First-principles data

substitutional Ir on the Nb site in amorphous NbN, averaged over sites by DFT (r2SCAN) (remark: not checked against measurements; a learned potential made the glass; some hops don't start from their lowest state; sites were chosen for an easy hop of the host's atom) → vacancy binding energy, E_b, with a neighbouring Nb vacancy (positive if attractive) -0.33 eV